A Zn atom (bonded to 4 O; 3.95 Å from the defect) at an O vacancy holding one H (charge +1; as H on metal; the missing O was bonded to 1 In and 3 Zn; nearest metals In at 2.0 Å, Zn at 2.1 Å, Zn at 2.3 Å, Zn at 3.1 Å and Zn at 3.2 Å) in indium zinc oxide (amorphous, 1 In per 5 Zn) was studied in r2SCAN (remark: such values missed their lab check; a learned potential made the glass), where its QCC C_Q for Zn-67 equals 20.9 MHz and its asymmetry η_Q of the quadrupole coupling tensor equals 0.27.
Within PBEsol on HSE06 geometries, an O vacancy (charge -1; spin moment 1 μB; 0.6 Å into the amorphous SiO2 from the interface; nearest its centre are Si at 1.3 Å, Hf at 2.0 Å and O at 2.3 Å) in a stack of m-HfO2(001)/a-SiO2 heterostructure (remark: atoms' shifts narrowly missed their lab check; one small model of the interface) is found to have a defect-induced chemical shift of the oxygen 1s binding energy (initial state, one atom, highest value among 3 environments at 2.7 Å from the defect centre) of -0.26 eV, a defect-induced initial-state ΔE_B(Si 2p) for one atom at a distance of 2.8 Å from the defect center of -0.40 eV, an initial-state contribution to the defect-induced O 1s binding-energy shift ΔE_B of an individual atom 2.8 Å from the defect center (algebraically lower of 2 distinct shifts at that distance) of -0.68 eV, a defect-induced initial-state O 1s binding-energy shift for one atom 2.8 Å from the defect center (higher-valued of 2 site types at that distance) of -0.36 eV, a defect-induced initial-state ΔE_B(O 1s) for one atom at a distance of 3.0 Å from the defect center of -0.20 eV and an initial-state contribution to the defect-induced O 1s binding-energy shift ΔE_B of an individual atom 3.1 Å from the defect center (algebraically lower of 2 distinct shifts at that distance) of -0.38 eV.
Li_i in cristobalite-like germanium diselenide (I-42d) (with the pure elements as reservoirs) was studied in r2SCAN+rVV10 with HSE06 band edges (remark: a lower state may be missing; not checked against measurements), where its ΔH_f (E_F = E_VBM + E_g/2) equals -1.77 eV and its most stable charge state with the Fermi level at midgap equals 1 e.
Within r2SCAN, P trapped at a vacancy of O in IrO2 (P42/mnm) (P next to 3 Ir and 1 O) (remark: not checked against measurements) is found to have an E_b of interstitial P to the vacancy (no ZPE, E_b > 0 for attraction) of 2.57 eV and a ZPE-corrected binding energy of interstitial phosphorus to the vacancy (positive for attraction) of 2.60 eV.
Pt_Al in sapphire (alumina) (charge -2, spin 1/2, about C1 symmetry, nucleus: Pt with 3 O at 2.01 to 2.12 Å, part of the defect and with the most spin) was studied in PBEsol on HSE06 geometries (remark: this charge is never the stable one), where its Voronoi atomic spin population ρ equals 0.654 electrons.
Within TASK, vacant O site near the boundary between non-crystalline La2O3 and non-crystalline SiO2 (4.0 Å into the amorphous La2O3 from interface 2, at a site bonded to 4 La) (remark: one site in one model; the glass itself may hold the carrier; not converged with the cell's size; the same calculation in HSE06 missed its lab check) is found to have a (-1/-2) charge transition level above the VBM of amorphous La2O3 of 4.30 eV.
the reaction Ir(C2H4)2(Cp)* → Ir(C2H4)2* + (Cp)* on Ir(111) precovered with 1.2 (Cp) per nm² (1.61 nm² cell) was studied in r2SCAN+rVV10//rev-vdW-DF2 (remark: the same calculation in rev-vdW-DF2 missed its lab check on clean surfaces' barriers; DFT didn't follow the whole path), where its activation energy from the adsorbed reactant equals 0.88 eV.
The reaction Si-H* + SiH3Me → Si-SiH2Me* + H2 (ligand exchange on a hydrogen-ended surface) on Si(100)-(2×1) with a monolayer of hydrogen (one H on every dimerized Si) (1.18 nm² cell) was studied in transition-state theory on HSE06-D3(BJ)//r2SCAN+rVV10 with a ωB97M-V cluster correction (remark: not checked against measurements; a lower path may exist), where its log10 k for the surface reaction of the adsorbed reactant (k in s⁻¹, 300 °C) equals -12.0 and its log10 k for the surface reaction of the adsorbed reactant (k in s⁻¹, 400 °C) equals -8.5.